{"compound": "the Cu vacancy on fcc Cu(111)", "system": "ideal cut", "method": "PBEsol + transition-state theory with r2SCAN vibrations", "remark": "the same calculation in r2SCAN missed its lab check on pure metals' adatoms", "log10 of the defect's own diffusion coefficient in cm²/s at 300 °C": -8.8, "log10 of the surface mass-transport diffusivity δD in cm³/s at 100 °C": -32.1, "log10 of the surface mass-transport diffusivity δD in cm³/s at 300 °C": -24.2, "log10 of the surface mass-transport diffusivity δD in cm³/s at 400 °C": -22.0}